DFT results

Boltzmann equation in r2SCAN+U run on Cu3Co4AuO8 [No. 187], temperature: 300 finished: average lattice thermal conductivity at 300 K (r2SCAN+U) = 73.1 W m-1 K-1, lattice thermal conductivity along the least conductive direction at 300 K (BTE, r2SCAN+U) = 41.40 W m-1 K-1, lattice thermal conductivity anisotropy κ_max/κ_min at 300 K (r2SCAN+U, BTE) = 2.15, mean phonon Γ/ω at 300 K (r2SCAN+U BTE) = 1.14 %, coherence fraction κC/κL at 300 K (r2SCAN+U, BTE) = 0.29 %
full matrix elements in PBEsol, on HSE06's bands run on PtSiS [No. 198], carriers: both finished: μh from full matrix elements = 510 cm²/Vs
HSE06 run on Li2BaNb4O8 [No. 11] finished: calculated energy gap = 1.60 eV
r2SCAN+rVV10 run on Cs2RuOs(CN)6 [No. 225] finished: G-modulus = 33 GPa, Young's modulus (Y) = 89 GPa
r²SCAN run on BaIr2O6 [P-31m] finished: net magnetic moment μ = 0.00 μB/atom
r²SCAN run on LiGa3Sb2S2 [No. 115] finished: calculated energy gap = 0.23 eV
r2SCAN+rVV10 run on BeAlAsPo [No. 160] finished: atomic volume = 23.8 Å3/atom
r2SCAN+U run on Nd7Mo7O30 [No. 148] finished: bulk modulus = 134 GPa
r2SCAN, from the Fermi surface run on 1T-ZrTe2 [No. 164] finished: mean intraband plasma frequency = 1.25 eV
r²SCAN run on Ca4ZnSi7 [No. 156] finished: G-modulus = 40 GPa, Young's modulus (Y) = 98 GPa
r2SCAN+rVV10 run on IrTe3 [No. 29] finished: bulk modulus = 73 GPa
perturbation theory (r2SCAN) run on Lu2GeI2 [No. 166], temperature: 900, bands: hse06, carriers: electrons, doping: 19 finished: AMSET input high-frequency relative permittivity = 10.0
r²SCAN run on NaLiC12 [No. 47] finished: density ρ = 2.15 g/cm3, E_compound − E_competing phases = 29 meV atom⁻¹, E_coh per atom = 6.70 eV/atom, density of states at the Fermi energy = 0.19 per eV per atom
r²SCAN run on monoclinic Cu2SiS3 [No. 9] finished: net magnetic moment μ = 0.00 μB/atom
HSE06 run on 15R-ZnS [No. 160] finished: calculated energy gap = 3.46 eV; vs lab value: ZnS (phase not stated): band gap = 3.6 eV (300 K)
r²SCAN run on Mg4In(231) surface [No. 87] finished: E_vac − EF = 3.79 eV
r²SCAN run on CuBO2 [No. 119], temperature: 300, grain: 20 finished: κL,c(300 K) from DFT (r2SCAN) + phonon BTE = 59.26 W m-1 K-1
r2SCANh run on Li2Hf(CN2)3 [No. 167] finished: calculated direct band gap = 3.79 eV, calculated band-gap energy (incl. SOC) = 3.76 eV, density ρ = 3.79 g/cm3, E_compound − E_competing phases = -16 meV atom⁻¹
r²SCAN run on BaPt5(21-30) surface [No. 191] finished: E_vac − EF = 3.81 eV
r²SCAN run on Rb2Si4O9 [No. 2] finished: bulk modulus = 19 GPa
r2SCAN+rVV10 run on HgSn2Se3 [R3m] finished: density ρ = 6.65 g/cm3, E_compound − E_competing phases = 56 meV atom⁻¹, E_coh per atom = 2.95 eV/atom
r2SCAN+U run on Ca2CuNi2V3O12 [P21/c] finished: atomic volume = 12.5 Å3/atom
r2SCAN+rVV10 run on In3AsTe2 [P-3m1] finished: density ρ = 6.92 g/cm3, E_compound − E_competing phases = 68 meV atom⁻¹, E_coh per atom = 3.01 eV/atom, density of states at the Fermi energy = 0.26 per eV per atom
r²SCAN run on Sc4Ga4Ti7GeNb4Sb4O48 [No. 8] finished: net magnetic moment μ = 0.00 μB/atom
r2SCAN+rVV10 run on Mg3TeSe2 [P63/mmc] finished: formation energy from the elements = -1.29 eV/atom
r²SCAN run on Ir2InP [Pmmn] finished: formation energy from the elements = -0.49 eV/atom
HSE06 with spin-orbit coupling where it matters, at 300 K run on ZnSi4C4 [No. 164], carriers: holes finished: HSE06 hole DOS mass = 2.31 m₀
Meep, on r2SCAN with the gap of HSE06 run on Ag2CdSiTe4 [No. 82] finished: wire-grid PER at 248 nm = 40.7 dB, 248 nm transmittance as a wire-grid polarizer = 43 %
r²SCAN run on Pb2Sb2Si2O9 [No. 14] finished: density ρ = 5.34 g/cm3, E_coh per atom = 5.03 eV/atom
r²SCAN run on Ac2Po3S2 [No. 63] finished: G-modulus = 19 GPa, Young's modulus (Y) = 50 GPa
r²SCAN run on Ba4SrO4 [I4/m] finished: variation of reflectance R with polarisation at 555 nm = 11 points
r2SCAN+rVV10 run on chalcopyrite CuGaTe2 [No. 122] finished: density ρ = 6.00 g/cm3, E_compound − E_competing phases = -33 meV atom⁻¹, E_coh per atom = 3.36 eV/atom; vs lab value: density = 5.99 g/cm³ (chalcopyrite), cohesive energy = 3.239 eV per atom (heat of atomization)